| formula | system | functional | remark | harmonic wavenumber [cm⁻¹] |
|---|---|---|---|---|
| α-cristobalite SiO2(101) with 4.9 single silanols per nm² | band of the skeletal bend at CH bonded to two C and Ir (mixed with the skeletal bend at Ir bonded to four C and two O; the higher in wavenumber of 2 such; one mode per cell) at the reacting site after the step O-H* + Ir(EtCp)(cod) → O-Ir(cod)* + EtCpH (cod = 1,5-cyclooctadiene), 1.6 nm² cell | DFT (PBEsol) | such values missed their lab check in r2SCAN+rVV10; another conformer than in r2SCAN+rVV10; the product may have lower forms | 690 |